Computed values

* AuIn2Ga (R3m, no. 160): PBEsol E_f -0.08 eV atom⁻¹
* Pd8SnGe (C2/m, no. 12): PBEsol volume 16.3 Å^3/atom
* Bi2ScAlO6 (R3, no. 146): HSE06 computed electronic band gap 4.28 eV
* Rb2CdF2Cl2 (I4/mmm, no. 139), at 3 GPa: r2SCAN length of lattice vector a 4.485 Å, unit-cell edge length c 15.25 Å, volumetric mass density 4.246 g/cc, average nearest-neighbour interatomic distance 2.532 Å, shortest bond length from Cd to its first coordination sphere 2.243 Å, maximum first-shell bond length around cadmium 2.541 Å
* LaGd2In (P4/mmm, no. 123): MACE-MPA-0 (machine-learned potential) (remark: not the ground state; without LO-TO splitting) highest Γ-point phonon frequency 106 cm⁻¹
* MgYAuGa (F-43m, no. 216), +1% uniaxial strain parallel to [110]: HSE06 minimum optical phonon frequency ω_min at the Γ point (imaginary modes negative) 80.39 cm⁻¹
* AgCuCdSnS4 (I-4, no. 82): PBEsol elastic stiffness coefficient c44 28.55 GPa, maximum zone-centre phonon frequency ω_max of the modelled cell 315.7 cm⁻¹, VRH Poisson's ratio 0.364, speed of sound (longitudinal, polycrystalline) 4.376 km/s, polycrystalline transverse sound velocity 2.022 km/s, Debye characteristic temperature from elastic data 241.5 K
* KRbI2BrCl (P1, no. 1): LDA (remark: doubtful: it includes the strain energy of another functional's geometry) E_f -1.50 eV atom⁻¹
* Ag2Al2SeS3 (C2, no. 5): HISS computed electronic band gap 3.51 eV
* VRuIrGa (F-43m, no. 216): r2SCAN+rVV10 volume 13.6 Å^3/atom
* Sr2LaSbO6 (C2/m, no. 12): DD-RSH-CAM+SOC computed electronic band gap 6.96 eV
* TiZnBi (I4/mmm, no. 139): AM05 computed electronic band gap 0.00 eV
* BaLaPd2P2 (P-3m1, no. 164): PET-MAD-S 1.6 (machine-learned potential) volume 22.7 Å^3/atom
* MoGeO2 (C2/m, no. 12), -1% (010) biaxial strain: PBEsol+DMFT maximum long-time d-shell magnetic moment in the paramagnetic phase 0.084 Bohr magnetons, max. d-shell μ_inst 1.631 Bohr magnetons, quasiparticle mass enhancement 1/Z 1.125
* RuAuZnSn (F-43m, no. 216): r2SCAN+SOC volume 16.3 Å^3/atom
* Sc6Sn2C (Fm-3m, no. 225): SevenNet-0 (machine-learned potential) volume 20.3 Å^3/atom